First-principles data

- La2Rh4Ge3Si (P-4m2), neutral Ge antisite on the Si site (Ge_{Si}), 40-atom cell, from the pure elements: r2SCAN+SOC (remark: doubtful: it includes the strain energy of another functional's geometry) E_form 0.24 eV
- CaMgIn intermetallic (P31m), neutral In vacancy (V_{In}) (next to 3 Ca and 6 Mg), 27-atom cell, from the pure elements: LDA (remark: doubtful: it includes the strain energy of another functional's geometry) E_form 1.57 eV
- Ga3AlPAs3 (Pmm2), neutral P antisite on the Al site (P_{Al}), 32-atom cell, from the pure elements: GGA-PBEsol E_form 2.73 eV
- scandium ruthenium germanide (ScRu2Ge2) (I4/mmm), neutral Ru antisite on the Sc site (Ru_{Sc}), 25-atom cell, from the pure elements: SG4 (remark: doubtful: it includes the strain energy of another functional's geometry) E_form 4.34 eV
- HfPt4In intermetallic (P2_1/m), neutral In antisite on the Hf site (In_{Hf}), 24-atom cell, from the pure elements: SOGGA11 (remark: doubtful: it includes the strain energy of another functional's geometry) E_form 2.94 eV
- TiTa3V8 intermetallic (P3m1), neutral vanadium vacancy (Vac_{V}) (site 2 of 4), 36-atom cell, from the pure elements: r²SCAN E_form 2.27 eV
- HCuOF (P2_1/c), neutral O vacancy (V_{O}), 32-atom cell, from the pure elements: r2SCAN+D4 E_form 3.77 eV
- TaCo6Al intermetallic (P-6m2), neutral Co vacancy (V_{Co}) (site 2 of 2), 24-atom cell, from the pure elements: HSE (remark: doubtful: it includes the strain energy of another functional's geometry) E_form 0.37 eV
- cesium scandium silver fluoride (Cs2ScAgF6) (Fm-3m), neutral Ag antisite on the Sc site (Ag_{Sc}), 40-atom cell, from the pure elements: GGA-PBEsol E_form 10.76 eV
- Sc2HfZr4Ti (P4/mmm), neutral Sc vacancy (next to 4 Hf and 8 Zr), 32-atom cell, from the pure elements: GGA-PBEsol E_form 2.22 eV
- Ga8Te3SeS4 (P1), neutral Se antisite on the Te site (Se_{Te}) (site 1 of 3), 32-atom cell, from the pure elements: vdW-DF (remark: doubtful: it includes the strain energy of another functional's geometry) E_form -0.79 eV
- Ti4Al3 (Cmmm), neutral Al vacancy, 28-atom cell, Al-rich: HSE (remark: doubtful: it includes the strain energy of another functional's geometry) E_form 2.69 eV
- Hf5S5Se3Te2 (Cm), neutral S vacancy (site 3 of 5), 30-atom cell, from the pure elements: r2SCAN+D3(BJ) E_form 4.76 eV
- Ni2Zn3Sn2 intermetallic (P6_3/mmc), neutral Zn vacancy (V_{Zn}) (9-fold site), 42-atom cell, from the pure elements: HSE (remark: doubtful: it includes the strain energy of another functional's geometry) E_form 1.05 eV
- Ti2MoRh9 intermetallic (P4/mmm), neutral Rh vacancy (V_{Rh}) (site 3 of 4), 48-atom cell, from the pure elements: r2SCAN+SOC (remark: doubtful: it includes the strain energy of another functional's geometry) E_form 2.85 eV
- gallium aluminum selenide (Ga3AlSe4) (P6_3mc), neutral Ga vacancy (V_{Ga}) (site 2 of 3), 48-atom cell, from the pure elements: HSE06+D3(BJ) (remark: doubtful: it includes the strain energy of another functional's geometry) E_form 3.40 eV
- scandium ruthenium phosphide (Sc6RuP2) (P31m), neutral Ru antisite on the P site (Ru_{P}), 27-atom cell, from the pure elements: BEEF-vdW (remark: doubtful: it includes the strain energy of another functional's geometry) E_form 2.07 eV
- Pt3Ni2CuAl6 intermetallic (Cmmm), neutral Al vacancy (V_{Al}) (next to 6 Al, 4 Ni and 4 Pt), 24-atom cell, from the pure elements: GGA-PBEsol E_form 1.96 eV
- FePt3Ni8 intermetallic (P2/m), neutral Ni vacancy (V_{Ni}) (site 1 of 5), 24-atom cell, from the pure elements: r2SCAN+rVV10 E_form 1.62 eV
- calcium tin fluoride (Ca3SnF2) (Cmcm), neutral F vacancy (V_{F}), 24-atom cell, from the pure elements: SevenNet-0 (machine-learned potential) E_form 5.77 eV
- AgAlGeS4 (I-4), neutral Ge vacancy (V_{Ge}), 35-atom cell, from the pure elements: LDA (remark: doubtful: it includes the strain energy of another functional's geometry) E_form 3.26 eV
- zirconium nitride (Zr2N) (P-3m1), neutral interstitial C (C_{i}), 27-atom cell, N-rich: PET-MAD-S 1.6 (machine-learned potential) E_form -2.39 eV
- Ge2Si2C (Cm), neutral C vacancy (site 1 of 2), 50-atom cell, from the pure elements: HSE (remark: doubtful: it includes the strain energy of another functional's geometry) E_form 0.91 eV
- RbHS (Cmcm), neutral Rb vacancy (V_{Rb}), 24-atom cell, from the pure elements: MS0 (remark: doubtful: it includes the strain energy of another functional's geometry) E_form 3.96 eV
- indium gallium aluminum antimonide (In3Ga3Al2Sb8) (Cm), neutral Ga vacancy (V_{Ga}) (site 1 of 3), 48-atom cell, from the pure elements: PBEsol+D3(BJ) (remark: doubtful: it includes the strain energy of another functional's geometry) E_form 1.91 eV
- FeRh4 intermetallic (I4/mmm), neutral interstitial N (N_{i}), 25-atom cell, Rh-rich: LDA (remark: not the ground state; doubtful: it includes the strain energy of another functional's geometry) E_form -0.85 eV
- Hg2Zn2STe3 (Cm), neutral Zn antisite on the Hg site (Zn_{Hg}) (next to 2 S and 2 Te), 32-atom cell, from the pure elements: GGA-PBEsol E_form -0.63 eV
- cesium lithium thorium selenide (Cs2Li2ThSe4) (C2/m), neutral Cs vacancy (V_{Cs}), 27-atom cell, from the pure elements: GGA-PBEsol E_form 3.34 eV
- AuAg3 intermetallic (I4/mmm), neutral Ag vacancy (V_{Ag}) (site 1 of 2), 32-atom cell, Au-rich: r²SCAN E_form 0.80 eV
- Cs2SeCl6 (Fm-3m), neutral Se self-interstitial (Se_{i}), 36-atom cell, from the pure elements: MACE-MPA-0 (machine-learned potential) E_form 0.91 eV
- tin nitride (SnN2) (Pa-3), neutral N vacancy (V_{N}), 24-atom cell, Sn-rich: r2SCAN+D3(BJ)-ATM E_form 1.75 eV
- RbSnBi intermetallic (P6_3mc), neutral Sn vacancy (V_{Sn}), 24-atom cell, from the pure elements: r2SCAN+D3(BJ) (remark: doubtful) E_form 1.48 eV